DFT results

LuGaO₃ [P6₃cm, no. 185], neutral vacant oxygen site by DFT-r2SCAN -> total magnetic moment difference (cell with one vacancy minus perfect cell) 0.00 μB
LaPd₄Sb₂ [P4₂/mnm, no. 136], neutral vacant antimony site by DFT-r2SCAN -> total magnetic moment difference (cell with one vacancy minus perfect cell) 0.00 μB
cristobalite-type BAsO₄ [I4̄, no. 82], neutral vacant oxygen site by DFT-HSE06 -> total magnetic moment difference (cell with one vacancy minus perfect cell) 0.00 μB
BeAl₂SiN₄ [Pc, no. 7], neutral vacant silicon site by DFT-r2SCAN -> total magnetic moment difference (cell with one vacancy minus perfect cell) 0.00 μB
PdSb2O6 [P-31m], neutral O vacancy by DFT-r2SCAN -> total magnetic moment difference (cell with one vacancy minus perfect cell) 0.00 μB
Cd₂Ir₂O₇ [Fd3̄m, no. 227], neutral vacant oxygen site by DFT-PBEsol -> total magnetic moment difference (cell with one vacancy minus perfect cell) 0.00 μB
Y₃AgGa₃ [C2/m, no. 12], neutral vacant gallium site by DFT-r2SCAN -> total magnetic moment difference (cell with one vacancy minus perfect cell) 3.93 μB
Na₂SiN₂ [Ibam, no. 72], neutral vacant nitrogen site by DFT-r2SCAN -> total magnetic moment difference (cell with one vacancy minus perfect cell) 1 μB